Computed values

## a-InGaZnO (In:Ga:Zn = 2:1:2), O atom (of a hydroxyl; neighbours Zn at 1.98 Å (which has 4 O), In at 2.31 Å (5 O), In at 2.49 Å (5 O); H at 0.978 Å; 0.98 Å from the defect) at interstitial H (charge -1; as a hydroxyl; nearest metals Zn at 2.4 Å, In at 2.5 Å, Zn at 2.7 Å, In at 2.9 Å and In at 3.0 Å)
LAK on r2SCAN geometries results
remark: such values missed their lab check; a learned potential made the glass; it may ionize in a larger cell; metals trap two of the electrons, and in HSE06 such forms are almost never as stable as charge +1
¹⁷O quadrupolar coupling constant C_Q: -5.54 MHz
asymmetry ηQ of the quadrupole coupling tensor: 0.18

## Zn on Si's site near the interface of pseudomorphic Si0.75Ge0.25 on Si(001), 2.0-Å depth into Si0.75Ge0.25 relative to interface 1, bonded to 4 Si atoms
HISS results
remark: one site in one model; the same calculation in HSE06 missed its lab check
effective U for charge state -1: 0.46 eV